| Crystal | Symmetry | Case | Functional | Remark | Energy of formation [eV] |
|---|---|---|---|---|---|
| La2Ni2GeSi | P4mm | neutral Ni-on-Ge antisite, 24-atom cell, from the pure elements | DFT-LDA | doubtful: it includes the strain energy of another functional's geometry | 2.0 |
| double perovskite Ca2CoWO6 | - | neutral O vacancy defect (site 1 of 3), 40-atom supercell, referenced to the pure elements | DFT (PBEsol) | - | 4.4 |
| ZrNb2MoN4 | P3m1 | neutral Zr vacancy defect, 32-atom supercell, referenced to the pure elements | SevenNet-0 (machine-learned potential) | - | 1.7 |
| Sc4PSe2S | P2/m | neutral Se antisite on the P site, 32-atom supercell, referenced to the pure elements | r²SCAN+rVV10 | - | 0.2 |
| La4PtSeS2 | P2/m | neutral S vacancy defect (site 2 of 2), 32-atom supercell, referenced to the pure elements | hybrid DFT (HSE06) | doubtful: it includes the strain energy of another functional's geometry | 5.0 |
| Ti4NbAl5 | Cm | neutral Al vacancy defect (next to 5 Al and 7 Ti), 30-atom supercell, referenced to the pure elements | hybrid DFT (HSE06) | doubtful: it includes the strain energy of another functional's geometry | 2.8 |
| ScIrAu2 | P4/mmm | neutral Ir antisite on the Au site, 32-atom supercell, referenced to the pure elements | DFT-LDA | doubtful: it includes the strain energy of another functional's geometry | 0.2 |
| Mg2Y3CrS8 | R-3m | neutral Mg vacancy defect, 28-atom supercell, referenced to the pure elements | SevenNet-l3i5 (machine-learned potential) | - | 4.1 |
| SrBiO3 | R3 | neutral Sr vacancy defect (site 2 of 2), 30-atom supercell, referenced to the pure elements | rSCAN | doubtful: it includes the strain energy of another functional's geometry | 7.8 |
| La4CSe3 | P2/c | neutral La vacancy (next to 2 C and 4 Se), 32-atom cell, from the pure elements | r²SCAN+D3(BJ)-ATM | doubtful: it includes the strain energy of another functional's geometry | 3.1 |
| Y2ZnGa3 | P3m1 | neutral Ga vacancy defect (site 1 of 3), 24-atom supercell, referenced to the pure elements | DFT-LDA | doubtful: it includes the strain energy of another functional's geometry | 1.8 |
| Y2Ru3CoSi4 | P-4m2 | neutral Ru vacancy defect (site 2 of 3), 30-atom supercell, referenced to the pure elements | r²SCAN+rVV10 | - | 2.5 |